Calculations on the lead cadmium sulfide PbCdS₂ in Amm2 with rev-vdW-DF2 yield a mass density of 6.670 g/cm^3, a mean nearest-neighbor separation of 2.695 Å, an a-axis lattice constant of 4.115 Å, a b lattice parameter of 3.943 Å, a lattice parameter c of 11.78 Å and a mean distance between the sulfur site and the 3 closest atoms of 2.802 Å.

Calculations on ordered BaZr₀.₅Ti₀.₅O₃ in P4/mmm with PBEsol yield a mass density of 6.168 g/cm^3, a mean nearest-neighbor separation of 2.175 Å, an a-axis lattice constant of 4.106 Å, a lattice parameter c of 8.141 Å and a mean distance between the barium site and the 12 closest atoms of 2.895 Å.

With PBEsol, we obtain for ZrSi₅C₂Ge₄ in Pm a mass density of 4.531 g/cm^3, a mean nearest-neighbor separation of 2.131 Å, an a-axis lattice constant of 6.979 Å, a b lattice parameter of 3.058 Å, a lattice parameter c of 9.468 Å and an interaxial angle β in the conventional cell of 97.93 °.

Calculations on intermetallic Li₂PdCd in Fm3̄m with LDA yield a mass density of 6.957 g/cm^3, a mean nearest-neighbor separation of 2.623 Å, an a-axis lattice constant of 6.057 Å and a mean distance between the cadmium site and the 8 closest atoms of 2.623 Å.

Calculations on GeTi₂O₆ in C2 with PBE yield a mass density of 2.679 g/cm^3, a mean nearest-neighbor separation of 1.784 Å, an a-axis lattice constant of 9.506 Å, a b lattice parameter of 5.658 Å, a lattice parameter c of 6.094 Å and an interaxial angle β in the conventional cell of 91.46 °.

Calculations on ordered In₀.₇₅Al₀.₂₅P₀.₅As₀.₅ in Pmm2 with r2SCAN yield a mass density of 4.738 g/cm^3, a mean nearest-neighbor separation of 2.496 Å, an a-axis lattice constant of 4.155 Å, a b lattice parameter of 8.351 Å, a lattice parameter c of 5.891 Å and a mean distance between the aluminum site and the 4 closest atoms of 2.440 Å.

Calculations on intermetallic LaSr₄ in R3̄m with r2SCAN yield a mass density of 3.141 g/cm^3, a mean nearest-neighbor separation of 4.107 Å, an a-axis lattice constant of 4.153 Å, a lattice parameter c of 51.95 Å and a mean distance between the lanthanum site and the 12 closest atoms of 4.115 Å.

With PBEsol, we obtain for the cesium lithium copper oxide CsLi₂CuO₂ in I4/mmm a mass density of 4.749 g/cm^3, a mean nearest-neighbor separation of 2.126 Å, an a-axis lattice constant of 4.157 Å, a lattice parameter c of 9.808 Å and a mean distance between the cesium site and the 13 closest atoms of 3.109 Å.

With r2SCAN, we obtain for manganese phosphide in P6₃/mmc (remark: not the ground state) a mass density of 5.088 g/cm^3, a mean nearest-neighbor separation of 2.412 Å, an a-axis lattice constant of 3.463 Å, a lattice parameter c of 5.399 Å and a mean distance between the phosphorus site and the 6 closest atoms of 2.412 Å. Experimentally, MnP (Pnma) has a density of 5.71 g/cm³.

With r2SCAN, we obtain for PbHfSi2O8 in Imm2 a mass density of 7.532 g/cm^3, a mean nearest-neighbor separation of 1.809 Å, an a-axis lattice constant of 6.430 Å, a b lattice parameter of 6.472 Å, a lattice parameter c of 6.038 Å and a mean distance between the lead site and the 6 closest atoms of 2.124 Å.

With r2SCAN, we obtain for CsOs2O6 in Fd-3m (-3% biaxial strain in the (001) plane) a mass density of 7.941 g/cm^3, a mean nearest-neighbor separation of 2.027 Å, a shortest Os–neighbor distance in the first coordination shell of 1.886 Å, a longest Os–X distance (X = first-shell neighbor) of 1.909 Å and an out-of-plane strain normal to (001) of 2.367 %.

With PBE, we obtain for HfSi5N8 in I-4 a mass density of 4.784 g/cm^3, a mean nearest-neighbor separation of 1.767 Å, an a-axis lattice constant of 6.705 Å, a lattice parameter c of 6.655 Å and a mean distance between the hafnium site and the 4 closest atoms of 1.997 Å.

Calculations on AuIn3PAs3 in Amm2 with PBE yield a mass density of 5.975 g/cm^3, a mean nearest-neighbor separation of 2.562 Å, an a-axis lattice constant of 4.259 Å, a b lattice parameter of 8.512 Å, a lattice parameter c of 12.22 Å and a mean distance between the gold site and the 4 closest atoms of 2.543 Å.

With PBEsol, we obtain for intermetallic AlRhCo₂ in R3̄m a mass density of 8.628 g/cm^3, a mean nearest-neighbor separation of 2.492 Å, an a-axis lattice constant of 2.618 Å, a lattice parameter c of 24.11 Å and a mean distance between the aluminum site and the 12 closest atoms of 2.544 Å.

With PBEsol, we obtain for InBSb₂ in P3m1 a mass density of 6.058 g/cm^3, a mean nearest-neighbor separation of 2.429 Å, an a-axis lattice constant of 4.042 Å, a lattice parameter c of 7.153 Å and a mean distance between the boron site and the 4 closest atoms of 2.390 Å.

With PBEsol, we obtain for ordered InGa₀.₅Al₀.₅S₃ in R3 a mass density of 4.404 g/cm^3, a mean nearest-neighbor separation of 2.418 Å, an a-axis lattice constant of 6.328 Å, a lattice parameter c of 16.92 Å and a mean distance between the sulfur site and the 4 closest atoms of 2.534 Å.